First-principles data

r2SCAN+rVV10 predicts that Si-alloyed polar Pca2₁ Hf₀.₅Zr₀.₅O₂ with Si on 6.25% of cation sites (film constrained in plane to the (111) net of the polar phase, biaxially strained by -2%, own lowest-energy orientation, alloy modeled by one Hf₁₅Zr₁₅Si₂O₆₄ SQS) has an effective coordination number around O of 3.1 and an average bond distance of O to its bonded neighbors of 2.075 Å. r2SCAN+rVV10 predicts that vacancy-compensated Ca-doped Pca2₁ Hf₀.₅Zr₀.₅O₂, Ca on 6.25% of cation sites and vacancies on 3.12% of O sites ((111) film, 0% biaxial strain, one Hf₁₅Zr₁₅Ca₂O₆₂ SQS) has an effective coordination number around O of 3.4 and an average bond distance of O to its bonded neighbors of 2.136 Å. r2SCAN+rVV10 predicts that Li-In co-doped h-BN-like ZnO (4.17% Li, 4.17% In of cation sites), constrained to be planar (fully relaxed, single Zn₄₄Li₂In₂O₄₈ SQS) has an effective coordination number around O of 4.4 and an average bond distance of O to its bonded neighbors of 2.028 Å. r2SCAN+rVV10 predicts that O-deficient, Sr-doped monoclinic Hf₀.₂₅Zr₀.₇₅O₂ (P21/c), 3.12% of cation sites holding Sr and 1.56% of O sites empty for charge neutrality (fully relaxed, single Zr₂₄Hf₇SrO₆₃ SQS) has an effective coordination number around O of 3.4 and an average bond distance of O to its bonded neighbors of 2.139 Å. r2SCAN+rVV10 gives vacancy-compensated Sr-doped Pca2₁ Hf₀.₅Zr₀.₅O₂, Sr on 3.12% of cation sites and vacancies on 1.56% of O sites ((111) film, +2% biaxial strain, one Zr₁₆Hf₁₅SrO₆₃ SQS) an effective coordination number around O of 3.3 and an average bond distance of O to its bonded neighbors of 2.146 Å. r2SCAN+rVV10 predicts that monoclinic (P21/c) Hf0.5Zr0.5O2 with La on 12.5% of the cation sites and compensating vacancies on 3.12% of the O sites (stress-free, one quasi-random Hf14Zr14La4O62 cell) has an effective coordination number around O of 3.3 and an average bond distance of O to its bonded neighbors of 2.145 Å. r2SCAN+rVV10 gives tetragonal (P42/nmc) ZrO2 with La on 3.12% of the cation sites, Gd on 3.12% of the cation sites and compensating vacancies on 1.56% of the O sites (stress-free, one quasi-random Zr30LaGdO63 cell) an effective coordination number around O of 3.3 and an average bond distance of O to its bonded neighbors of 2.161 Å. r2SCAN+rVV10 predicts that polar orthorhombic (Pca21) Hf0.5Zr0.5O2 with Sc on 6.25% of the cation sites and compensating vacancies on 1.56% of the O sites (clamped to the polar phase's (001) plane at +3% biaxial strain, in its own lowest orientation, one quasi-random Hf15Zr15Sc2O63 cell) has an effective coordination number around O of 3.3 and an average bond distance of O to its bonded neighbors of 2.145 Å.